Simulation summary

MnClF in R-3m was studied in r2SCAN+rVV10, where its mass density equals 3.58 g/cc, its E_compound − E_competing phases equals 24 meV atom⁻¹ and its cohesive energy E_c equals 4.15 eV atom⁻¹.